| Formula | Symmetry | Case | Method | Surface energy [J/m²] |
|---|---|---|---|---|
| cubic ScHfRhCo (110) surface | #216 | film 11.2 angstroms in thickness | MACE-MPA-0 (machine-learned potential) | 1.55 |